Calculated properties

Compound	Space group	System	Method	Remark	Result
Al$_4$GaSe$_7$	No. 31	-	LDA	doubtful: the average over energy may be far from the value at the Fermi level itself, and can even change the other way	electronic density of states near the Fermi level (within about 0.4 eV) 0.229 states/eV per atom
Mo$_5$Ta$_3$	No. 229	-	r2SCAN+SOC	-	electronic density of states near the Fermi level (within about 0.4 eV) 0.542 states/eV per atom
Cu$_4$Au$_3$Mn	No. 51	$\mathrm{Ga_{Cu}}$ defect (site 1 of 2), site fraction 1/16	PBEsol	-	electronic density of states near the Fermi level (within about 0.4 eV) 0.395 states/eV per atom; electron spin polarization in an energy window around E$_F$ -24.74 %; total spin moment m$_s$ of the cell 15.67 Bohr magnetons; maximum spin magnetic moment on a single atom 3.780 Bohr magnetons
MnRh4CuGa2	P4/mmm	neutral Ga vacancy (site 1 of 2), 32-atom cell	r2SCAN	not the ground state	electronic density of states near the Fermi level (within about 0.4 eV) 0.855 states/eV per atom; electron spin polarization in an energy window around E$_F$ 19.46 %; total spin moment m$_s$ of the cell 17.04 Bohr magnetons; maximum spin magnetic moment on a single atom 3.857 Bohr magnetons
Ag$_3$Pt$_2$La	No. 191	$\mathrm{Vac_{La}}^{0}$ defect, cell size N$_{atoms}$ = 36	HSE12s	-	electronic density of states near the Fermi level (within about 0.4 eV) 0.274 states/eV per atom
Zn$_5$Pt$_6$Zr	No. 12	$\mathrm{Vac_{Zn}}^{0}$ defect (site 2 of 3), cell size N$_{atoms}$ = 36	r2SCAN	-	electronic density of states near the Fermi level (within about 0.4 eV) 0.249 states/eV per atom
MoW$_5$Ta$_2$N$_8$	No. 1	$\mathrm{Vac_{N}}^{0}$ defect (site 3 of 8), cell size N$_{atoms}$ = 32	MS0	-	electronic density of states near the Fermi level (within about 0.4 eV) 0.372 states/eV per atom
Mg2B	C2/m	-	r2SCAN	-	electronic density of states near the Fermi level (within about 0.4 eV) 0.285 states/eV per atom
NiPt$_2$Fe	No. 123	-	r2SCAN	-	electronic density of states near the Fermi level (within about 0.4 eV) 0.638 states/eV per atom; electron spin polarization in an energy window around E$_F$ -57.33 %; maximum spin magnetic moment on a single atom 3.498 Bohr magnetons
PtCrMo$_2$N	No. 123	$\mathrm{Vac_{Cr}}^{0}$ defect, cell size N$_{atoms}$ = 30	r2SCAN	doubtful	electronic density of states near the Fermi level (within about 0.4 eV) 0.736 states/eV per atom; electron spin polarization in an energy window around E$_F$ -2.89 %; total spin moment m$_s$ of the cell 3.976 Bohr magnetons; maximum spin magnetic moment on a single atom 2.370 Bohr magnetons
Ga$_6$MoNbZr$_8$	No. 121	-	r2SCAN	-	electronic density of states near the Fermi level (within about 0.4 eV) 0.888 states/eV per atom; G$_{VRH}$ 50.52 GPa; isotropic Young's modulus in the Voigt–Reuss–Hill (VRH) scheme 133.9 GPa; ΔE$_{mix}$ vs. I4/mcm Zr$_4$NbGa$_3$ and I4/mcm Zr$_4$MoGa$_3$ -3.387 meV per atom; ν$_H$ 0.325; polycrystalline longitudinal sound velocity 5.166 km s⁻¹
ScY$_3$La$_2$Te$_6$	No. 2	$\mathrm{Sc_{Y}}^{0}$ defect (site 1 of 2), cell size N$_{atoms}$ = 36	HSE12s	-	electronic density of states near the Fermi level (within about 0.4 eV) 0.573 states/eV per atom
SnAuSc	No. 189	-	r2SCAN	-	electronic density of states near the Fermi level (within about 0.4 eV) 0.481 states/eV per atom
GaTi$_4$Ge$_7$	No. 5	$\mathrm{Al_{Ge}}$ defect (site 1 of 5), site fraction 1/28	r2SCAN+rVV10+SOC	-	electronic density of states near the Fermi level (within about 0.4 eV) 0.292 states/eV per atom
Pd$_2$LaMg$_{10}$	No. 2	$\mathrm{Vac_{Pd}}^{0}$ defect, cell size N$_{atoms}$ = 26	mBEEF	-	electronic density of states near the Fermi level (within about 0.4 eV) 0.531 states/eV per atom
SnSc$_3$N$_2$	No. 194	-	HSEsol	-	electronic density of states near the Fermi level (within about 0.4 eV) 0.189 states/eV per atom
CoPtO$_2$ delafossite	-	-	r2SCAN	-	electronic density of states near the Fermi level (within about 0.4 eV) 0.159 states/eV per atom
NiPt$_5$P	No. 123	-	rev-vdW-DF2	not the ground state; doubtful	electronic density of states near the Fermi level (within about 0.4 eV) 1.173 states/eV per atom
luzonite Cu$_3$AsS$_4$	-	$\mathrm{Se_{As}}$ defect, site fraction 1/4	r2SCAN	-	electronic density of states near the Fermi level (within about 0.4 eV) 0.279 states/eV per atom
anti-Th3P4-type Gd$_4$Sb$_3$	-	-	SOGGA	-	electronic density of states near the Fermi level (within about 0.4 eV) 2.611 states/eV per atom; electron spin polarization in an energy window around E$_F$ -72.68 %; maximum spin magnetic moment on a single atom 6.963 Bohr magnetons
Bi$_2$Fe	No. 140	-	LDA	-	electronic density of states near the Fermi level (within about 0.4 eV) 1.027 states/eV per atom; electron spin polarization in an energy window around E$_F$ -55.79 %; maximum spin magnetic moment on a single atom 2.231 Bohr magnetons
C15 Cr$_2$Nb	No. 227	$\mathrm{Cu_{Cr}}$ defect, site fraction 1/16	LDA	doubtful: the average over energy may be far from the value at the Fermi level itself, and can even change the other way	electronic density of states near the Fermi level (within about 0.4 eV) 1.085 states/eV per atom
Al$_6$NiCo$_3$Ru$_2$	No. 47	$\mathrm{Ga_{Al}}$ defect (next to 6 Al, 4 Co, 2 Ni and 2 Ru), site fraction 1/12	r2SCAN	doubtful	electronic density of states near the Fermi level (within about 0.4 eV) 0.365 states/eV per atom; electron spin polarization in an energy window around E$_F$ 9.55 %; total spin moment m$_s$ of the cell 0.881 Bohr magnetons; maximum spin magnetic moment on a single atom 0.751 Bohr magnetons
In$_2$Zn	No. 225	$\mathrm{Tl_{In}}$ defect, site fraction 1/16	WC	doubtful	electronic density of states near the Fermi level (within about 0.4 eV) 0.328 states/eV per atom